First-principles data

r²SCAN run on Ti3NiSi4 in Pm, monoclinic finished: cell volume per atom = 14.1 A^3/atom